First-principles data

H-covered Si(001)-2×1, reaction GeH2(g) + H* → GeH3* (insertion in a surface bond) at a surface Si atom, 2.36 nm² cell | transition-state theory on rev-vdW-DF2//r2SCAN+rVV10 (remark: not checked against measurements) | log10[k(400 °C)/s⁻¹], starting from the adsorbed state: 11.8 | log10[k(600 °C)/s⁻¹], starting from the adsorbed state: 12.3
a-InGaZnO (In:Ga:Zn = 2:1:3), O atom (neighbours Zn at 1.91 Å (which has 5 O), Zn at 2.01 Å (4 O), Zn at 2.04 Å (5 O), Zn at 2.09 Å (4 O); 2.38 Å from the defect) at interstitial H (charge 0; as H on metal; nearest metals Zn at 1.8 Å, Zn at 1.9 Å, Zn at 2.6 Å, Ga at 2.6 Å and Zn at 3.0 Å) | LAK on r2SCAN geometries (remark: a learned potential made the glass; the structure isn't a minimum in HSE06; this form is never the stable one in HSE06) | N$_{s}$↑ − N$_{s}$↓ in the atom's PAW sphere: 0.007 electrons | on-site p spin magnetisation within the PAW radius: 0.097 electrons
ZrCl$_{4}$ + bare siloxane-terminated α-quartz SiO$_{2}$(0001) system, associative (non-dissociative) adsorption at 0.70 nm⁻² | RPBE-D3//r2SCAN+rVV10 (remark: not checked against measurements) | binding energy to the surface (negative if bound): -0.43 eV
monoclinic As$_{2}$Se$_{3}$ [P2$_{1}$/c, #14], Si incorporated on the As sublattice, 4e Wyckoff site, 3 Se neighbours, mean distance 2.42 Å | G0W0@r2SCAN + r2SCAN+rVV10 relaxation energies (remark: a charge may not be stable; not converged with the cell's size; not checked against measurements) | E(+1/0) - E$_{VBM}$: 1.33 eV | E(0/-1) - E$_{VBM}$: 1.25 eV
gaseous Mg(OMe), name: methoxomagnesium | ωB97X-D3(BJ) | distance between Mg and O: 1.774 Å
bixbyite In$_{2}$O$_{3}$, Fe incorporated on the In sublattice, charge +1, spin 2, on the In site with 6 O at a mean 2.19 Å, about C2 symmetry, nucleus: In with 6 O at 2.12 to 2.29 Å, 3.33 Å from the atom with the most spin, mean of 2 alike | DD-PBE0 on HSE06 geometries (remark: the sign means little, as η is near 1) | indium-115 quadrupole coupling constant eQV_zz/h: 121 MHz
AlFe [Pm$\bar{3}$m, #221], (110) APB, displacement vector 1/2[1$\bar{1}$1] | RPBE on r2SCAN geometries (remark: the same calculation in r2SCAN missed its lab check) | fault energy per unit area: 234 mJ/m²
reaction MoH2Cp2* → MoH2(cyclo[CCHCHCHCH])(Cp)* + H* on Mo(321) | optB88-vdW//rev-vdW-DF2 (remark: the same calculation in rev-vdW-DF2 missed its lab check; it probably has a faster way to split) | reaction barrier measured from the adsorbed reactant: 0.57 eV | transition-state energy referenced to the vapor-phase reactant: -3.74 eV
the Σ41 (443)[1-10] symmetric tilt grain boundary in bcc Ta | r2SCAN + Landauer transport (remark: this method missed its lab check; may not be converged) | RA product: 0.673 fΩ m² | ⟨R⟩, average electron reflection probability: 53.5 % | G/A (Landauer): 0.7959 ×10¹⁵ S/m²
vacuum-separated HfO$_{2}$ (100) slab containing 6 cation planes and constructed from the non-centrosymmetric orthorhombic structure (space group Pca2_1), c as the polar axis, biaxial strain of +3%, no adsorbates | r2SCAN+rVV10 (remark: not checked against measurements; it may have no barrier to the lower form; only metastable; the k-mesh can miss a band edge) | bulk-referenced electron affinity (average of the two surfaces): 3.05 eV
amorphous In-Ga-Zn oxide (In:Ga:Zn = 2:1:2), O atom (of a hydroxyl; neighbours Zn at 1.90 Å (which has 4 O), In at 2.10 Å (6 O); H at 1.011 Å; 1.01 Å from the defect) at interstitial H (charge -1; as a hydroxyl; nearest metals Zn at 2.3 Å, Zn at 2.4 Å, In at 2.5 Å, In at 2.7 Å and In at 3.3 Å) | HSE06 ΔSCF on r2SCAN geometries (remark: a learned potential made the glass; metals trap two of the electrons, and in HSE06 such forms are almost never as stable as charge +1; includes a lasting rearrangement of the glass; without the cell's charged background, about 0.2 eV higher per unit of positive charge) | O 1s XPS binding energy shift vs. the mean over O atoms in the defect-free film: 0.32 eV
Er-doped polar orthorhombic Hf$_{0.5}$Zr$_{0.5}$O$_{2}$ (Pca2₁) with Er on 6.25% of cation sites and charge-compensating vacancies on 1.56% of O sites, stress-free boundary conditions, one quasirandom Hf$_{15}$Zr$_{15}$Er$_{2}$O$_{63}$ simulation cell, whole-cell polarization switching that swaps polar and spacer layers | r2SCAN meta-GGA (remark: the same calculation in r2SCAN+rVV10 missed its lab check; real films switch at far lower fields) | intrinsic switching field from the maximum slope of the energy path, forward: 10.7 MV/cm | homogeneous-switching coercive field from the path's steepest slope, backward: 8.9 MV/cm
β-Si$_{3}$N$_{4}$(0001) with 6.0 NH$_{2}$/nm² and 6.0 NH/nm², band of the Mo-N stretch of NH2 bonded to Mo (one mode per cell) at the reacting site after the step N-MoF5* + NH3 → N-MoF4(NH2)* + HF (earlier: MoF6 binds at N-H and loses F as HF; one surface proton had also moved), cell area 1.5 nm² | DFT (PBEsol) (remark: such values missed their lab check in r2SCAN+rVV10; the product may have lower forms; less sure, as it couples to atoms that were held) | band position (harmonic approximation): 681 cm-1
β-Ga$_{2}$O$_{3}$ [C2/m, #12], Te incorporated on the O sublattice, O site with 3 Ga ligands, mean bond length 1.91 Å, net spin moment 1 μB when the charge is +5 and 0 μB when it is +4 | HISS (remark: it has rearranged away from the named sites; one charge is never the lowest (negative U); the same atoms are lower as another defect; an unsure charge correction; such values missed their lab check) | photon energy of vertical emission on electron capture at charge +5, if radiative: 2.37 eV | Franck-Condon photoionization energy for electron release from charge +4: 5.37 eV
bare copper(111), reaction Hf(OtBu)4 → C16H35HfO4* + H* (by C-H scission; Hf(OtBu)4 = tetrakis(tert-butoxo)hafnium), 1.48 nm² supercell | optB88-vdW//r2SCAN+rVV10 (remark: not checked against measurements) | ΔE$_{rxn}$ (separated reactants → adsorbed products, surface annealed): -0.40 eV
bare ruthenium(0001), tetrakis(ethylmethylamido)hafnium adsorbed on a full inhibitor layer of butanal (bound by butanal → C4H7O* + ½ H2; 3.8 per nm²), 1.57 nm² supercell | rev-vdW-DF2//r2SCAN+rVV10 (remark: not checked against measurements) | non-dissociative adsorption energy (negative if bound): -0.68 eV